Calculations on the process MoO2I(g) + e⁻ → MoO2(g) + I⁺(g) + 2e⁻ with PBE0-D3(BJ)//ωB97X-D3(BJ) (remark: not checked against measurements; includes a large, rough spin-orbit shift) yield a thermodynamic threshold energy at 0 K of 13.56 eV.

With B2GP-PLYP-D3(BJ)//ωB97X-D3(BJ), we obtain for the gas-phase ion-pair formation e⁻ + RuMeCl2 → RuCl2⁻ + CH3⁺ + e⁻ (remark: not checked against measurements) a thermodynamic threshold energy at 0 K of 8.99 eV.

With ωB97M-V//ωB97X-D3(BJ), we obtain for the gas-phase ion-pair dissociation e⁻ + WH2F4 → WH2F3⁺ + F⁻ + e⁻ (remark: not checked against measurements) a thermodynamic threshold energy at 0 K of 10.12 eV.

Calculations on the gas-phase dissociative electron attachment e⁻ + SnMe3(NHtBu) → SnMe3 + NHtBu⁻ with r2SCAN-D4//ωB97X-D3(BJ) (remark: not checked against measurements) yield a thermodynamic threshold energy at 0 K of 2.15 eV.

Calculations on the gas-phase dissociative ionization e⁻ + CHF2CHF → CHF=CHF + F⁺ + 2 e⁻ (parent molecule: 1,2,2-trifluoroethyl radical) with B2GP-PLYP-D3(BJ)//ωB97X-D3(BJ) (remark: not checked against measurements) yield a thermodynamic threshold energy at 0 K of 19.75 eV.

With r2SCAN-D4//ωB97X-D3(BJ), we obtain for the gas-phase dissociative ionization e⁻ + GeMe3(SiMe3) → GeMe2(SiMe3)⁺ + CH3 + 2 e⁻ (remark: not checked against measurements) a thermodynamic threshold energy at 0 K of 9.11 eV.

Calculations on the gas-phase dissociative ionization e⁻ + GaMe2(OPh) → GaMe2 + OPh⁺ + 2 e⁻ with B2GP-PLYP-D3(BJ)//ωB97X-D3(BJ) (remark: not checked against measurements) yield a thermodynamic threshold energy at 0 K of 12.12 eV.

With r2SCAN-D4//ωB97X-D3(BJ), we obtain for the electron-induced gas-phase heterolytic cleavage of ZrCl3(NSi2H6) to ZrCl3⁻ and NSi2H6⁺ with rearrangement of the cation (remark: not checked against measurements; a ground state's spin is unsure) a thermodynamic threshold energy at 0 K of 9.17 eV.

With ωB97M-V//ωB97X-D3(BJ), we obtain for the gas-phase dissociative electron attachment e⁻ + MeNHNH2 → CH3NNH2⁻ + H (parent molecule: methylhydrazine) (remark: not checked against measurements) a thermodynamic threshold energy at 0 K of 3.45 eV.

With PBE0-D3(BJ)//ωB97X-D3(BJ), we obtain for the gas-phase dissociative electron attachment e⁻ + AlMe2(hfac) → AlMe(hfac) + CH3⁻ (hfac: hexafluoroacetylacetonato) (remark: not checked against measurements) a thermodynamic threshold energy at 0 K of 2.58 eV.

With r2SCAN-D4//ωB97X-D3(BJ), we obtain for the gas-phase electron-impact dissociative ionization e + LuOCl → LuCl⁺ + O + 2e (remark: not checked against measurements) a thermodynamic threshold energy at 0 K of 12.94 eV.

Calculations on the process CHClI2(g) + e⁻ → CHClI(g) + I⁺(g) + 2e⁻ with B2GP-PLYP-D3(BJ)//ωB97X-D3(BJ) (remark: this method's mean absolute error is over its lab check's limit) yield a thermodynamic threshold energy at 0 K of 12.15 eV.

Calculations on dissociative electron attachment to gas-phase Mn(OH)(CO)3 forming OH⁻ and Mn(CO)3 with ωB97M-V//ωB97X-D3(BJ) (remark: not checked against measurements; the double hybrid and the other functionals disagree) yield a thermodynamic threshold energy at 0 K of 2.47 eV.

With PBE0-D3(BJ)//ωB97X-D3(BJ), we obtain for the gas-phase dissociative ionization e⁻ + Ru(Me-amd) → Ru⁺ + Me-amd + 2 e⁻ (Me-amd: N,N'-dimethylacetamidinato) (remark: not checked against measurements; a ground state's spin is unsure; an atom's spin-orbit lowering may be too small) a thermodynamic threshold energy at 0 K of 9.98 eV.

With B2GP-PLYP-D3(BJ)//ωB97X-D3(BJ), we obtain for the gas-phase dissociative ionization e⁻ + Mg(OEt)2 → Mg(OEt) + OEt⁺ (rearranged) + 2 e⁻ (remark: not checked against measurements) a thermodynamic threshold energy at 0 K of 10.30 eV.

Calculations on the ion-pair dissociation channel e⁻ + C4H2 → C2H⁻ + C2H⁺ + e⁻ (gas phase) (parent molecule: butadiyne) with CCSD(T)//ωB97X-D3(BJ) (remark: not checked against measurements) yield a thermodynamic threshold energy at 0 K of 15.54 eV.

Calculations on the gas-phase dissociative ionization e⁻ + MgCl(OEt) → MgCl + OEt⁺ (rearranged) + 2 e⁻ with ωB97M-V//ωB97X-D3(BJ) (remark: not checked against measurements) yield a thermodynamic threshold energy at 0 K of 10.29 eV.

With r2SCAN-D4//ωB97X-D3(BJ), we obtain for the gas-phase dissociative ionization e⁻ + CoBr(CO)3 → Co(CO)3 + Br⁺ + 2 e⁻ (remark: not checked against measurements; a ground state's spin is unsure) a thermodynamic threshold energy at 0 K of 14.69 eV.

With B2GP-PLYP-D3(BJ)//ωB97X-D3(BJ), we obtain for the gas-phase dissociative ionization e⁻ + CHI3 → CI3⁺ + H + 2 e⁻ (remark: this method's mean absolute error is over its lab check's limit) a thermodynamic threshold energy at 0 K of 11.14 eV.

With PBE0-D3(BJ)//ωB97X-D3(BJ), we obtain for the gas-phase dissociative ionization e⁻ + GeCl2(C2H4) → GeCl2 + C2H4⁺ + 2 e⁻ (remark: not checked against measurements) a thermodynamic threshold energy at 0 K of 10.53 eV.

With B2GP-PLYP-D3(BJ)//ωB97X-D3(BJ), we obtain for the gas-phase dissociative electron attachment e⁻ + P(OH)2 → P(OH) + OH⁻ (remark: not checked against measurements) a thermodynamic threshold energy at 0 K of 2.27 eV.

Calculations on the gas-phase dissociative ionization e⁻ + CuCl(PMe3) → CuCl⁺ + PMe3 + 2 e⁻ with PBE0-D3(BJ)//ωB97X-D3(BJ) (remark: not checked against measurements) yield a thermodynamic threshold energy at 0 K of 12.29 eV.

With ωB97M-V//ωB97X-D3(BJ), we obtain for dissociative electron capture by gaseous CCl2Br to give CCl2 + Br⁻ (remark: not checked against measurements) a thermodynamic threshold energy at 0 K of -1.12 eV.

Calculations on the gas-phase dissociative ionization e⁻ + FeCpCl(CO)2 → FeCpCl(CO)⁺ + CO + 2 e⁻ with r2SCAN-D4//ωB97X-D3(BJ) (remark: not checked against measurements) yield a thermodynamic threshold energy at 0 K of 8.98 eV.